First-principles data

Calculations on SrRuP [P4/nmm, No. 129] with r2SCAN+rVV10 yield a magnetization M of 0.00 μB per atom.